With LAK on r2SCAN geometries, we obtain for an In atom (bonded to 6 O; 3.83 Å from the defect) at an O vacancy (charge +2; the missing O was bonded to 1 In and 3 Zn; nearest metals Zn at 1.9 Å, In at 2.1 Å, Zn at 2.2 Å, Zn at 3.1 Å and Zn at 3.2 Å) in In-Zn-O in the amorphous phase (In:Zn at. ratio 1:1) (remark: such values missed their lab check, which had only other elements; a learned potential made the glass) a C_Q(¹¹⁵In) of -113 MHz.
Calculations on an In atom (bonded to 5 O; to 4 O without the defect; 2.92 Å from the defect) at interstitial H (charge -1; as a hydroxyl; nearest metals Zn at 2.5 Å, Zn at 2.5 Å, In at 2.6 Å, In at 2.9 Å and In at 3.0 Å) in amorphous In-Ga-Zn oxide (In:Ga:Zn = 4:2:3) with r2SCAN meta-GGA (remark: such values missed their lab check, which had only other elements; a learned potential made the glass; it may ionize in a larger cell; metals trap two of the electrons, and in HSE06 such forms are almost never as stable as charge +1) yield a C_Q(¹¹⁵In) of 95 MHz and a quadrupole asymmetry parameter η of 0.32.
Calculations on an In atom (bonded to 5 O and 1 H; to 6 O without the defect; 2.25 Å from the defect) at an O vacancy holding one H (charge -1; as H on metal; the missing O was bonded to 3 In and 1 Ga; nearest metals Ga at 1.5 Å, Zn at 1.9 Å, Ga at 2.2 Å, Zn at 3.2 Å and Ga at 3.3 Å) in amorphous InGaZnO4 with r2SCAN meta-GGA (remark: such values missed their lab check, which had only other elements; a learned potential made the glass; metals trap two of the electrons, and in HSE06 such forms are almost never as stable as charge +1) yield a C_Q(¹¹⁵In) of 85 MHz and a quadrupole asymmetry parameter η of 0.54.
With r2SCAN meta-GGA, we obtain for an In atom (with a share of the trapped electrons; neighbours O at 2.07, 2.18, 2.26 and 2.29 Å; nearest metal Ga at 2.70 Å; 1.71 Å from the defect) at an O vacancy (charge 0; the missing O was bonded to 2 In and 1 Ga; nearest metals Ga at 1.6 Å, In at 1.7 Å, In at 2.2 Å, Zn at 2.7 Å and Ga at 2.7 Å) in amorphous indium gallium zinc oxide with an atomic ratio of In:Ga:Zn = 1:3:2 (remark: such values missed their lab check, which had only other elements; a learned potential made the glass) a C_Q(¹¹⁵In) of 386 MHz and a quadrupole asymmetry parameter η of 0.36.